Simulation summary

crystal, case, method, remark, "abs(ν‡), imaginary mode at the transition state, along [010] [THz]"
Pd vacancy on the Pd-terminated (10-11) surface of Fe2P-type Pd2Si, "ideal bulk truncation, energetically most favorable termination", DFT (r2SCAN), "not checked against measurements; a lower path may exist; the crystal distorts easily, so it may depend on the cell; the path runs obliquely to this direction", 1.5